Within DFT-LDA, ZrSr6O8 (space group Fm-3m, no. 225) (remark: doubtful: it includes the strain energy of another functional's geometry) is found to have a ΔEf of -3.3 eV atom⁻¹.
Cu2ZnBr4 (space group I-42m) was studied in DFT (PBEsol), where its bulk elastic modulus equals 24 GPa.
Ga4LuN5 (space group I4/m, no. 87) was studied in r2SCAN+D3(BJ)-ATM, where its ΔEf equals -0.6 eV atom⁻¹.
Within SevenNet-l3i5+D3(BJ) (machine-learned potential), stannite-type SnHgCu2Se4 (+0.5% [110] uniaxial strain) (remark: without LO-TO splitting) is found to have a highest phonon wavenumber at q = 0 (without LO–TO splitting) of 224 cm^-1.